Computed values

Ga-Zn-O in the amorphous phase (Ga:Zn at. ratio 1:5), H atom (neighbours Ga at 1.57 Å (which has 3 O); nearest O at 2.62 and 2.78 Å) at an O vacancy holding one H (charge 0; as H on metal; the missing O was bonded to 1 Ga and 2 Zn; nearest metals Ga at 1.6 Å, Zn at 2.1 Å, Zn at 2.9 Å, Zn at 3.1 Å and Zn at 3.5 Å) | HSE06 on r2SCAN geometries (remark: not checked against measurements; a learned potential made the glass; this form is never the stable one in HSE06) | Fermi contact term of the ¹H hyperfine interaction 17.3 MHz | principal hyperfine parameter A_ii of ¹H (smallest in magnitude) 14.5 MHz | ¹H HFCC (intermediate-magnitude principal component) 15.4 MHz | largest-magnitude principal value of the ¹H hyperfine tensor 21.9 MHz
a-InGaZnO4 obtained at a quenching rate of 3 K ps⁻¹, H that isn't a hydroxyl's at an O vacancy holding one H (charge 0; with one electron trapped on metals) | LAK on r2SCAN geometries (remark: not checked against measurements; a learned potential made the glass; such forms are almost never the stable ones; most sites may ionize in a larger cell) | site-averaged isotropic hyperfine constant of ¹H (6 sites) 103 MHz | ¹H isotropic hyperfine coupling a_iso (lowest of 6 sites) 6 MHz | ¹H isotropic hyperfine parameter (upper end of the range over 6 sites) 187 MHz | 1σ width of the distribution of ¹H isotropic hyperfine couplings over 6 sites 62 MHz
amorphous InGaZnO_x (In/Ga/Zn molar ratio 1/1/2), H that isn't a hydroxyl's at an O vacancy holding one H (charge 0; with one electron trapped on metals) | DFT-r2SCAN (remark: not checked against measurements; a learned potential made the glass; such forms are almost never the stable ones; most sites may ionize in a larger cell) | site-averaged isotropic hyperfine constant of ¹H (12 sites) 29 MHz | ¹H isotropic hyperfine coupling a_iso (lowest of 12 sites) 4 MHz | ¹H isotropic hyperfine parameter (upper end of the range over 12 sites) 114 MHz | 1σ width of the distribution of ¹H isotropic hyperfine couplings over 12 sites 32 MHz
amorphous InGaZnO_x (In/Ga/Zn molar ratio 1/1/4), H atom (neighbours Zn at 1.77 Å (which has 4 O), In at 1.94 Å (4 O), Zn at 1.95 Å (3 O); nearest O at 2.54 and 2.61 Å) at an O vacancy holding two H (charge +1; as two H on metals; the missing O was bonded to 2 In and 2 Zn; nearest metals Zn at 2.0 Å, In at 2.0 Å, Zn at 2.2 Å, In at 2.9 Å and Ga at 3.0 Å) | DFT-r2SCAN (remark: a learned potential made the glass; the structure isn't a minimum in HSE06; this form is never the stable one in HSE06) | Fermi contact term of the ¹H hyperfine interaction 70.1 MHz | principal hyperfine parameter A_ii of ¹H (smallest in magnitude) 67.6 MHz | ¹H HFCC (intermediate-magnitude principal component) 68.7 MHz | largest-magnitude principal value of the ¹H hyperfine tensor 73.9 MHz
Ga-Zn-O in the amorphous phase (Ga:Zn at. ratio 2:1), H atom (neighbours Zn at 1.71 Å (which has 3 O), Ga at 1.84 Å (3 O); nearest O at 2.47 and 2.51 Å) at an O vacancy holding one H (charge 0; as H on metal; the missing O was bonded to 2 Ga and 2 Zn; nearest metals Ga at 1.9 Å, Zn at 2.1 Å, Ga at 2.1 Å, Zn at 3.2 Å and Ga at 3.2 Å) | HSE06 on r2SCAN geometries (remark: not checked against measurements; a learned potential made the glass; this form is never the stable one in HSE06) | Fermi contact term of the ¹H hyperfine interaction 82 MHz | principal hyperfine parameter A_ii of ¹H (smallest in magnitude) 78.0 MHz | ¹H HFCC (intermediate-magnitude principal component) 79.0 MHz | largest-magnitude principal value of the ¹H hyperfine tensor 91.0 MHz
Ga-Zn-O in the amorphous phase (Ga:Zn at. ratio 5:1), H atom (neighbours Ga at 1.62 Å (which has 3 O), Ga at 1.95 Å (3 O); nearest O at 2.70 and 2.72 Å) at an O vacancy holding one H (charge 0; as H on metal; the missing O was bonded to 3 Ga; nearest metals Ga at 1.7 Å, Ga at 2.2 Å, Ga at 2.3 Å, Zn at 3.2 Å and Ga at 3.5 Å) | HSE06 on r2SCAN geometries (remark: not checked against measurements; a learned potential made the glass; this form is never the stable one in HSE06) | Fermi contact term of the ¹H hyperfine interaction 34.2 MHz | principal hyperfine parameter A_ii of ¹H (smallest in magnitude) 21.5 MHz | ¹H HFCC (intermediate-magnitude principal component) 22.1 MHz | largest-magnitude principal value of the ¹H hyperfine tensor 59.1 MHz
amorphous InGaZnO_x (In/Ga/Zn molar ratio 1/2/1), H atom (no metal; nearest O at 2.10 and 2.52 Å) with the most spin in its sphere at interstitial H (charge 0; as unbonded H; nearest metals Zn at 2.3 Å, Ga at 2.5 Å, Zn at 2.7 Å, Ga at 2.7 Å and In at 2.7 Å) | DFT-r2SCAN (remark: a learned potential made the glass; this form is never the stable one in HSE06) | Fermi contact term of the ¹H hyperfine interaction 1257 MHz | principal hyperfine parameter A_ii of ¹H (smallest in magnitude) 1251 MHz | ¹H HFCC (intermediate-magnitude principal component) 1258 MHz | largest-magnitude principal value of the ¹H hyperfine tensor 1261 MHz
Ga-Zn-O in the amorphous phase (Ga:Zn at. ratio 1:2), H atom (neighbours Ga at 1.65 Å (which has 3 O), Zn at 1.95 Å (3 O), Zn at 2.25 Å (3 O); nearest O at 2.75 and 2.83 Å) at an O vacancy holding one H (charge 0; as H on metal; the missing O was bonded to 1 Ga and 3 Zn; nearest metals Ga at 1.8 Å, Zn at 2.1 Å, Zn at 2.2 Å, Zn at 3.0 Å and Ga at 3.3 Å) | HSE06 on r2SCAN geometries (remark: not checked against measurements; a learned potential made the glass; this form is never the stable one in HSE06) | Fermi contact term of the ¹H hyperfine interaction 11.9 MHz | principal hyperfine parameter A_ii of ¹H (smallest in magnitude) 8.4 MHz | ¹H HFCC (intermediate-magnitude principal component) 8.5 MHz | largest-magnitude principal value of the ¹H hyperfine tensor 18.8 MHz